Computed values

formula & functional & remark & result \\
\hline
boron diffusion via Si⁰-Si³⁺-O in the rough Si(001)/SiO$_2$ interface model (entry 19, d(Si-Si) = 2.35 Å, ∠Si-O-Si = 140°) & PET-MAD (a learned potential) & - & energy after the jump minus energy before 0.729 eV; energy barrier for the hop 2.00 eV \\
P hopping along Ge(for Si⁰)-Si²⁺-O at a Si(110)/SiO2 interface, model E (entry 30: Si-Si 2.35 Å, Si-O-Si 138°) & PET-MAD (a learned potential) & - & formation energy referenced to the atom in crystalline Si 2.73 eV; energy after the jump minus energy before 0.0406 eV \\
oxygen on Pt(111), after 30 L of O2 at 700 K & kinetic Monte Carlo on the mean of r2SCAN and BEEF-vdW & a saddle wasn't confirmed & θ$_O$ 0.005 ML \\
Sn for Si in the film (site 7, with 7 Ti and 2 Si as neighbours) at a contact of amorphous Ti0.62Si0.38 on Si, sample 4 & PET-MAD (a learned potential, unrelaxed) & - & segregation energy relative to the bulk 1.07 eV \\